DFT results

- Ca2Ga3Al (Cm), (010) surface, 6.7 Å film: r2SCAN+D3(BJ) (remark: doubtful) electronic DOS in a window of about ±0.2 eV centered on the Fermi energy 0.486 states/eV per atom
- intermetallic Ta₃V₂Mo₃ (010) (Immm), 9.0 Å film: SevenNet-0 (machine-learned potential) γ_surf 2.54 J m⁻²